PBE+D3(BJ) gives TaWS2Se2 [P3m1] (at 6 GPa) a volumetric strain of -8.029 %.
r2SCAN predicts that rhombohedral ordered In₀.₅Ga₀.₂₅Al₀.₂₅P [R3m] (under an applied pressure of 1 GPa) has a volumetric strain of -1.253 %.
PBEsol predicts that rhombohedral ordered Ga₀.₅Al₀.₅N [R3̄m] (under an applied pressure of 3 GPa) has a volumetric strain of -1.170 %.
PBE gives tetragonal Cs₂NaAuCl₆ [I4/mmm] (under an applied pressure of 3 GPa) a volumetric strain of -15.02 %.